DFT results

We ran B2GP-PLYP-D3(BJ)//ωB97X-D3(BJ) on the BiF₄⁺ + F + 2e⁻ channel in electron ionization of gaseous BiF₅ (remark: not checked against measurements) and found that its thermodynamic energy threshold E_thr at 0 K is 13.78 eV.
When NH3 adsorbed on Al/Ir-terminated IrAl(110) is calculated with detailed balance with unit sticking on rev-vdW-DF2 (remark: this method missed its lab check on binding energies), the log10 of the thermal desorption rate constant k_des in s⁻¹ at 200 °C is 6.6, the log10 of the thermal desorption rate constant k_des in s⁻¹ at 300 °C is 8.1 and the log10 of the thermal desorption rate constant k_des in s⁻¹ at 400 °C is 9.1.
We ran r²SCAN on a surface Al vacancy on Al-terminated CuAl(111̄) (C2/m phase) (surface atoms displaced to the most stable 1×1 structure found, β = 125° setting) (remark: not checked against measurements; this form of the face wouldn't be stable in equilibrium; the path runs obliquely to this direction) and found that its effective attempt frequency ν* (Vineyard) for migration along [11̄0] is 27 THz and its magnitude of the imaginary mode frequency at the saddle point for the hop along [11̄0] is 2.5 THz.
When an O atom (bonded to 3 In and 1 Ga; 3.16 Å from the defect) at an O vacancy (charge +2; the missing O was bonded to 1 In, 1 Ga and 1 Zn; nearest metals Zn at 1.7 Å, In at 2.1 Å, Ga at 2.9 Å, Zn at 3.2 Å and Zn at 3.5 Å) in amorphous InGaZnO4 (cooled at 270 K/ps) is calculated with HSE06 on r2SCAN geometries (remark: such values missed their lab check; a learned potential made the glass; includes a lasting rearrangement of the glass), the NQCC C_Q for ¹⁷O is 2.61 MHz.
We ran RPBE//r2SCAN+rVV10 on the reaction F(g) → F(surface) on initially bare Si0.5Ge0.5(100), with buckled dimers (p(2×2)), after adsorbing 16.3 F per nm² (1.23 nm² cell) (remark: r2SCAN+rVV10 missed its lab check on metals; a rebuilt layer, which a real surface needn't reach; one random arrangement of the alloy) and found that its integral reaction energy at this coverage, averaged from zero coverage is -4.87 eV.
We ran TASK on r2SCAN+rVV10 geometries on 2H-MoSe₂ (space group P63/mmc) with Nb replacing 2% of the Mo atoms (3.2×10²⁰ cm⁻³) (layered bulk crystal, periodic neutral dopants, pristine r2SCAN+rVV10 cell, no SOC) (remark: not checked against measurements) and found that its valence band maximum relative to the Fermi level is 0.168 eV and its energy difference between the conduction band edge and the Fermi level (E_c − E_F) is 1.364 eV.
We ran RPBE ΔSCF on r2SCAN+rVV10 geometries on a surface Ru atom (bonded to 9 Ru, and to N of the adsorbate; 0.1 Å above the adsorbate-free surface's top heavy atom; one of 2 alike) beside intact adsorbed SiMe2(NMe2)2 on bare Ru(0001) surface (areal coverage of 0.99 per square nanometer) (remark: its lab check passed, but had no case like this) and found that its Ru 3d5/2 core-level binding energy relative to E_F (calibrated against one experimental peak) is 279.78 eV and its XPS chemical shift of Ru 3d5/2 from the substrate component is -0.21 eV.
We ran DD-PBE0 on a substitutional nitrogen impurity (N_O) in amorphous In-Ga-Zn-O of composition In:Ga:Zn = 2:1:1 (on the site of the oxygen atom that had bonds of 1.79, 1.93 and 2.08 Å to Ga, Zn and In, E_F at the bottom of the conduction band, with respect to ½N₂ and ½O₂) (remark: a learned potential made the glass; not checked against measurements, and a related check on crystals missed; a single hole may be bound too weakly; one site in one model) and found that its formation energy at charge 0 is 4.67 eV.
We ran optB88-vdW//rev-vdW-DF2 on scission of chemisorbed CHCHC into adsorbed CHC and adsorbed CH on CsCl-type RuSi(110) with Ru/Si termination (remark: not checked against measurements) and found that its Δ_rE for separately adsorbed species is 1.07 eV.
When an unsupported ultrathin film of alpha-phase Al₂O₃ (corundum, R3̄c) consisting of 6 cation layers parallel to (112̄0) (indexed in a 4.8 × 4.8 × 13.0 Å basis, double-sided H₂O adsorption, 1 per side per 36 Å² cell) is calculated with r2SCAN+rVV10 (remark: not checked against measurements), the average Bader charge on the cations of cation plane 1, counting inwards from the surface (mean of the two sides) is 2.51 e, the average Bader charge on the cations of cation plane 2, counting inwards from the surface (mean of the two sides) is 2.52 e and the average Bader charge on the cations of cation plane 3, counting inwards from the surface (mean of the two sides) is 2.52 e.
We ran r²SCAN on Sn-doped, O-deficient polar orthorhombic Pca2_1 HfO₂ with Sn on 3.12% of cation sites and uncompensated vacancies on 3.12% of O sites (0 GPa, Hf₃₁SnO₆₂ quasirandom supercell, single configuration, single domain, 1-axis on the long axis, 3-axis on the polarization vector as defined from cubic fluorite) (remark: not checked against measurements) and found that its piezoelectric stress coefficient e33 is -1.19 C/m², its piezoelectric stress coefficient e31 is -1.91 C/m², its piezoelectric stress coefficient e32 is -1.60 C/m², its piezoelectric stress coefficient e15 is -0.32 C/m² and its piezoelectric stress coefficient e24 is 0.56 C/m².
We ran RPBE ΔSCF on r2SCAN+rVV10 geometries on a Br atom (bonded to Ir of the surface; one of 2 alike) of reacted Br2 (split into 2 × Br (on Ir)) on Ir(111), with a quarter layer of O in fcc hollows (2×2) (coverage 0.98 per nm²) (remark: other products may be lower) and found that its Br 3d5/2 core-level binding energy relative to E_F (calibrated against one experimental peak) is 67.50 eV.
When the Σ11 (441)/(-2-25)[1-10] asymmetric tilt grain boundary in bcc Ta is calculated with r²SCAN (remark: may depend on the cell's size), the closest Ta-Ta approach is 2.63 Å.
We ran r2SCAN-D4//ωB97X-D3(BJ) on the electron-induced loss of a singly charged fluorine cation from gas-phase WOF leaving neutral WO and 2 free electrons (remark: not checked against measurements; a ground state's spin is unsure) and found that its thermodynamic energy threshold E_thr at 0 K is 23.85 eV.
When the gas-phase reaction Hf(MeCp)2Me(OMe) → Hf(MeCp)Me(OMe) + MeCp is calculated with PBE0-D3(BJ), the shortest Hf-C distance to the leaving ligand in the reactant is 2.500 Å, the maximum Hf-C distance to the leaving ligand in the reactant is 2.554 Å, the sum of Wiberg-Mayer bond orders to the leaving ligand is 1.14, the atoms-in-molecules (AIM) charge on the leaving ligand in the reactant is -0.54 e and the D_e (frozen fragment geometries) is 469 kJ/mol.
When an In atom (bonded to 6 O; to 7 O without the defect; 2.57 Å from the defect) at an O vacancy (charge +2; the missing O was bonded to 3 In and 1 Ga; nearest metals Ga at 2.1 Å, In at 2.2 Å, In at 2.6 Å, In at 2.6 Å and Ga at 3.3 Å) in non-crystalline In-Ga oxide of metal composition In:Ga = 2:1 is calculated with r²SCAN (remark: such values missed their lab check, which had only other elements; a learned potential made the glass), the ¹¹⁵In quadrupole coupling C_Q (eQV_zz/h) is 269 MHz and the quadrupolar asymmetry parameter η_Q is 0.26.
We ran HSE06-D3(BJ)//r2SCAN+rVV10 on the reaction O-H* + Zr(NMe2)4 → O-Zr(NMe2)3* + HNMe2 (first ligand exchange) on hydroxylated monoclinic ZrO₂(1̄11) surface with a bridging OH density of 4.5 nm⁻² (A = 1.33 nm² per surface cell) (remark: not checked against measurements) and found that its adsorption energy before reaction (negative if bound) is -3.25 eV, its reaction energy from separated reactants to separated products is -3.03 eV, its best-site reaction energy including product desorption, from separated reactants to separated products (best of the sites found) is -3.55 eV, its pre-desorption reaction energy, from separated reactants to adsorbed products is -3.67 eV and its energy needed to release the adsorbed product into the gas phase is 0.64 eV.
We ran rev-vdW-DF2 on the band of the antisymmetric Hf-O stretch of O bonded to three Hf (mixed with the antisymmetric Hf-O stretch of O bonded to two Hf; skeletal bend at Hf bonded to seven O; one mode per cell) at the reacting site before the step (O)2HfCl2* + H2O → (O)2HfCl(OH)* + HCl (earlier: HfCl4 binds at O-H and loses Cl as HCl, then the grafted group loses Cl as HCl to another O-H) on hydroxylated monoclinic HfO₂(1̄11) with terminal and bridging OH densities of 2.3 and 2.3 nm⁻² respectively (in-plane cell area of 1.3 nm²) (remark: such values missed their lab check in r2SCAN+rVV10; less sure, as it couples to atoms that were held) and found that its harmonic vibrational wavenumber ν̃ is 605 1/cm.
When O-deficient, Mg-doped monoclinic ZrO₂ (P21/c), 3.12% of cation sites holding Mg and 1.56% of O sites empty for charge neutrality (epitaxially strained to the (111) plane of the polar phase at +3% biaxial strain, in its own lowest-energy orientation, single Zr₃₁MgO₆₃ SQS) is calculated with HSE06 on r2SCAN+rVV10 geometries (remark: not checked against measurements; the polar phase is strongly distorted), the HOMO energy relative to the polar Pca2_1 film, anion-aligned is -0.17 eV and the ΔE_C relative to the polar Pca21 film (aligned at the anions) is -0.18 eV.
When the gas-phase dissociation BCl2(NEtMe) → BCl2 + NEtMe is calculated with r2SCAN-D4//ωB97X-D3(BJ) (remark: not checked against measurements), the dissociation energy at 0 K is 4.93 eV.
When the electron-induced loss of a singly charged oxygen cation from gas-phase TeOBr₂ leaving neutral TeBr₂ and 2 free electrons is calculated with PBE0-D3(BJ)//ωB97X-D3(BJ) (remark: not checked against measurements), the thermodynamic energy threshold E_thr at 0 K is 17.32 eV.
When the gas-phase reaction CH3C(CH3)C(CH3)CH3 → dmbd + H2 (dmbd: 2,3-dimethylbutadiene) is calculated with r2SCAN-D4//PBE0-D3(BJ) (remark: not checked against measurements), the enthalpy change for the reaction at 298 K is 114.4 kJ/mol.
When 3-hexyne adsorbed on amorphous SiO2 with 2.1 OSiMe3 and 2.1 OH per nm² (coverage 0.69 per nm², reacted: C7H13 (with CH3 from the surface, on Si)) is calculated with rev-vdW-DF2//r2SCAN+rVV10 (remark: not checked against measurements; one small patch, and a learned potential made the glass; the surface is metastable, as it has a lower form; other products may be lower), the adsorption energy of the reacted state relative to the gas-phase molecule (negative if exothermic) is -1.50 eV.
When HF₂⁻-mediated Ge–Si bond scission in the SiGe model cluster Ge(GeH₃)₂(OH)-SiH₃ in water (1 M etchant, +3 explicit H2O, direct reaction, no adduct formed) is calculated with LC-ωPBE-D3(BJ)/SMD//B3LYP-D4 (remark: this method missed its lab check; the change with temperature is unreliable; ωB97M-V's barriers for Ge and SiGe are far above those from measured etch rates), the per-bond log10 TST rate (rate in s⁻¹) for 1 M etchant at T = 80 °C is -12.6.